First-principles data

Formula & Symmetry & Case & experimental value & Method & Remark & Result \\
\hline
cubic CdO₂ & Pa3̄ & - & - & r2SCAN meta-GGA & - & calculated smallest direct gap 1.952 eV \\
LuAuF6 & R-3 & - & - & DFT (PBEsol) & - & formation energy -2.3 eV/atom \\
Cd₂Sn₂AsSb₃ & C2 & - & - & PBEsol+D3(BJ) & - & calculated band gap 0.0 eV \\
CrTiSi₃C₅ & P3m1 & -0.5% biaxial strain parallel to (0001) & - & r²SCAN+rVV10 & - & net magnetic moment 0.2 μB/atom \\
Si₃C & R3̄m & - & - & RPA@r²SCAN & doubtful: it includes the strain energy of another functional's geometry & formation energy 0.3 eV/atom \\
GeSi₁₀C & P3m1 & - & - & DFT-LDA & - & shear modulus (Hill average) 63.27 GPa; Young's modulus (Hill average) 157.0 GPa; elastic constant C11 179.8 GPa; elastic constant C12 63.04 GPa; elastic constant C13 47.95 GPa; elastic constant C33 232.5 GPa \\
Ga₂AlSb₃ & I4̄m2 & +3.6% [100] uniaxial strain & - & r2SCAN meta-GGA & - & lattice constant c 18.11 Å; density 4.965 g/cm³; mean distance to the nearest neighbour 2.666 Å; shortest distance from Sb to its first shell of neighbours 2.660 Å; longest distance from Sb to its first shell of neighbours 2.702 Å; mean transverse strain -0.846 % \\
Ba₄Tl₃InAs₄ & Cm & - & - & PET-OMat-S (machine-learned potential) & - & volume 35 Å³/atom \\
NaAuBaSe2 & P2/c & - & - & DFT (PBEsol) & without LO-TO splitting & highest zone-center phonon frequency 238 cm-1 \\
CsRbThBaS₄ & P2/m & in the CsRbThPbS₄ lattice & - & HSE06 hybrid DFT & - & lowest optical phonon at the zone centre (negative if imaginary) 47.37 cm⁻¹ \\
Ba2MoCuN & P4/mmm & - & - & PBEsol+DMFT & - & largest lasting moment of a d shell in the paramagnet 1.695 μB; largest instantaneous moment of a d shell 2.331 μB \\
LaYLuAlO6 & R3 & - & - & r2SCAN meta-GGA & - & volume 12 Å³/atom \\
Zn₂GeO₄ & Cmc2₁ & - & Zn2GeO4 (R-3): band gap = 4.9 eV (300 K) & DD-PBE0 & - & calculated band gap 3.8 eV \\
Pb₅SSe₄ & R3m & in the Hg₅SSe₄ lattice & - & r2SCAN meta-GGA & - & lowest optical phonon at the zone centre (negative if imaginary) -50.77 cm⁻¹ \\
YNiGa₂Al₄ & P4/mmm & - & - & HSE06 hybrid DFT & - & density of states within about 0.2 eV of the Fermi level 0.153 states/eV per atom \\
GeSb₃ & R3̄m & - & - & HSE06 hybrid DFT & - & volume 29 Å³/atom \\
LiAlI₄ & I4̄ & -1% biaxial strain parallel to (100) & - & TM & doubtful: the cell may not be fully relaxed & volume 38 Å³/atom \\
Ga₄AlP₂Sb₃ & Cm & - & - & PET-MAD-S 1.6 (machine-learned potential) & - & elastic Debye temperature 310.9 K \\
Mg₆CuAl & Amm2 & - & - & DFT (PBEsol) & - & calculated band gap 0.0 eV \\
Zr3Co6Al2In & Immm & - & - & HISS & - & calculated band gap 0.0 eV \\
BaBi₂ZrO₆ & R3̄ & at a pressure of 4.5 GPa & - & r2SCAN meta-GGA & - & static dielectric constant 58 \\
Zr₄O & Pm3̄m & - & - & HSE06 hybrid DFT & - & density of states within about 0.2 eV of the Fermi level 0.564 states/eV per atom \\
GaAlBSb₃ & Cm & - & - & r²SCAN+SOC & - & density of states within about 0.4 eV of the Fermi level 0.045 states/eV per atom \\
Mg₃HgSe₄ & P4̄3m & - & - & DFT (PBEsol) & - & volume 27 Å³/atom \\